HSE gives C_Si + H near the 4H-SiC/SiO2 interface (polar faces) (0.8 Å inside 4H-SiC from interface 1, SiO2/4H-SiC on the (0001) Si face) (remark: one site in one model; the passivant doesn't stay bonded at the defect; its depth differs with its charge; this method missed its lab check) an isotropic C-13 hyperfine parameter of the atom with the largest spin population, charge +2 of 234.2 MHz.